First-principles data

compound	space group	method	width of hyperbolic range [eV]	mean interband ε2 from 800 to 2500 nm
Ba2AuZn3	Fmmm	r²SCAN	0.00	35
Mg5Ga4Al	P4/mmm	r²SCAN	0.03	21